tetragonal PrBi2O4Br [P4/mmm] by the Bethe-Salpeter equation for an X-ray absorption spectrum (on r2SCAN's bands) → BSE absorption cross-section at the first O K-edge peak 2.09 Mb
rhombohedral Sr3HoRhO6 [R-3c] by the Bethe-Salpeter equation for an X-ray absorption spectrum (on r2SCAN's bands) → BSE absorption cross-section at the first O K-edge peak 1.71 Mb
triclinic Sr14Nb6O29 [P1], element: O by the Bethe-Salpeter equation for an X-ray absorption spectrum (on r2SCAN's bands) (remark: at one of O's 29 sites) → BSE absorption cross-section at the first O K-edge peak 1.55 Mb
Ba3Bi2TeO9 [P-3c1] by the Bethe-Salpeter equation for an X-ray absorption spectrum (on r2SCAN's bands) (remark: at one of O's 2 sites) → BSE absorption cross-section at the first O K-edge peak 1.24 Mb
monoclinic ZrW2O8 [C2/c] by the Bethe-Salpeter equation for an X-ray absorption spectrum (on r2SCAN's bands) (remark: at one of O's 4 sites) → BSE absorption cross-section at the first O K-edge peak 1.29 Mb
CuNbO3 [C2/m], element: O, site: O2 by the Bethe-Salpeter equation for an X-ray absorption spectrum (on r2SCAN's bands) (remark: at one of O's 4 sites) → BSE absorption cross-section at the first O K-edge peak 3.18 Mb
AlOF [Pnma] by the Bethe-Salpeter equation for an X-ray absorption spectrum (on r2SCAN's bands) → BSE absorption cross-section at the first O K-edge peak 1.56 Mb
monoclinic LaCO [C2/m] by the Bethe-Salpeter equation for an X-ray absorption spectrum (on r2SCAN's bands) → BSE absorption cross-section at the first O K-edge peak 1.30 Mb
vaterite-type ErBO3 [C2/c] by the Bethe-Salpeter equation for an X-ray absorption spectrum (on r2SCAN's bands) → BSE absorption cross-section at the first O K-edge peak 1.61 Mb
BaCdO2 [Pnma] by the Bethe-Salpeter equation for an X-ray absorption spectrum (on r2SCAN's bands) (remark: at one of O's 2 sites) → BSE absorption cross-section at the first O K-edge peak 1.33 Mb
RbNbB2O6 [Pmn21] by the Bethe-Salpeter equation for an X-ray absorption spectrum (on r2SCAN's bands) → BSE absorption cross-section at the first O K-edge peak 0.93 Mb
monoclinic Sr2Ge3O8 [C2/m] by the Bethe-Salpeter equation for an X-ray absorption spectrum (on r2SCAN's bands) (remark: at one of O's 3 sites) → BSE absorption cross-section at the first O K-edge peak 1.41 Mb
monoclinic Cd3(AsO4)2 [P21/c] by the Bethe-Salpeter equation for an X-ray absorption spectrum (on r2SCAN's bands) (remark: at one of O's 8 sites) → BSE absorption cross-section at the first O K-edge peak 1.96 Mb
orthorhombic BaDy2O4 [Pnma] by the Bethe-Salpeter equation for an X-ray absorption spectrum (on r2SCAN's bands) (remark: at one of O's 4 sites) → BSE absorption cross-section at the first O K-edge peak 1.98 Mb
triclinic Ba3Ga4O9 [P-1] by the Bethe-Salpeter equation for an X-ray absorption spectrum (on r2SCAN's bands) (remark: at one of O's 9 sites) → BSE absorption cross-section at the first O K-edge peak 1.47 Mb
orthorhombic La2Ti2O7 [Cmc21] by the Bethe-Salpeter equation for an X-ray absorption spectrum (on r2SCAN's bands) (remark: at one of O's 7 sites) → BSE absorption cross-section at the first O K-edge peak 1.45 Mb
cubic In7GeIrO8 [F-43m] by the Bethe-Salpeter equation for an X-ray absorption spectrum (on r2SCAN's bands) (remark: at one of O's 2 sites) → BSE absorption cross-section at the first O K-edge peak 1.78 Mb
Dy3BiO4Cl4 [P4mm] by the Bethe-Salpeter equation for an X-ray absorption spectrum (on r2SCAN's bands) → BSE absorption cross-section at the first O K-edge peak 1.96 Mb
monoclinic AgVOF4 [P21/c] by the Bethe-Salpeter equation for an X-ray absorption spectrum (on r2SCAN's bands) → BSE absorption cross-section at the first O K-edge peak 4.76 Mb
monoclinic K4Ti2(O2)2F8·H2O [C2/c] by the Bethe-Salpeter equation for an X-ray absorption spectrum (on r2SCAN's bands) (remark: at one of O's 3 sites) → BSE absorption cross-section at the first O K-edge peak 5.76 Mb
LuBi2O4Br [P4/mmm] by the Bethe-Salpeter equation for an X-ray absorption spectrum (on r2SCAN's bands) → BSE absorption cross-section at the first O K-edge peak 2.07 Mb
tetragonal Zr3SiO8 [I-42m] by the Bethe-Salpeter equation for an X-ray absorption spectrum (on r2SCAN's bands) (remark: at one of O's 2 sites) → BSE absorption cross-section at the first O K-edge peak 1.37 Mb
monoclinic CaAlTaO5 [C2/c] by the Bethe-Salpeter equation for an X-ray absorption spectrum (on r2SCAN's bands) (remark: at one of O's 3 sites) → BSE absorption cross-section at the first O K-edge peak 1.36 Mb
M'-TmTaO4, element: O, site: O2 by the Bethe-Salpeter equation for an X-ray absorption spectrum (on r2SCAN's bands) → BSE absorption cross-section at the first O K-edge peak 1.35 Mb